Calculated properties

[transition-state theory on r2SCAN+rVV10 (no better than guessing on published processes)] bare Ru(0001) versus methylated amorphous SiO2 (a model of SiOCH), with 2.8 Si-CH3 and 1.4 OH per nm², initial uptake of dicarbonyl(cyclopentadienyl)(ethyl)ruthenium after the inhibitor acetic acid (100 Pa; a full layer wherever it stays), precursor at 10 Pa (remark: this method missed its lab check on sticking probabilities; first steps on ideal surfaces, not a film's selectivity; one patch of a glass that a learned potential made; the slab may have a lower form; this approach missed its lab check on selectivity; uptake on Ru(0001) is rough): log10 of the uptake rate ratio of Ru(0001) to SiOCH at 150 °C = -14.3, log10 of the uptake rate ratio of Ru(0001) to SiOCH at 250 °C = -12.8, log10 of the uptake rate ratio of Ru(0001) to SiOCH at 350 °C = -11.7